First-principles data

With HSE06, we obtain for a copper atom occupying a silicon lattice site in 3C-SiC (3C polytype, charge +1, spin 1, about C3v symmetry, nucleus: C with 3 Si at 1.89 Å and 1 Cu at 2.03 Å, 2.03 Å from the atom with the most spin) a principal ¹³C hyperfine coupling constant of smallest magnitude of -3.40 MHz, an intermediate-magnitude principal value of the ¹³C hyperfine tensor of 4.42 MHz, an A(¹³C) principal value (largest in magnitude) of 4.42 MHz and a part of the ¹³C hyperfine constant a_iso due to core-electron spin polarization of 0.40 MHz.

Calculations on cadmium on a lattice site in diamond (C) (charge +1, spin 3/2, about Td symmetry, nucleus: C with 4 C at 1.52 to 1.55 Å, 2.27 Å from the atom with the most spin, mean of 12 alike) with HSE06 yield a principal ¹³C hyperfine coupling constant of smallest magnitude of 8.36 MHz, an intermediate-magnitude principal value of the ¹³C hyperfine tensor of 8.44 MHz, an A(¹³C) principal value (largest in magnitude) of 13.8 MHz and a part of the ¹³C hyperfine constant a_iso due to core-electron spin polarization of -1.63 MHz.